DFT results

| Compound | Space group | Functional | AgAlSiTe4–AgAlSiSe4 mixing energy (I-4 endmembers as reference) [meV per atom] |
|---|---|---|---|
| AgAlSeSiTe3 | P1 | LDA | 9.269 |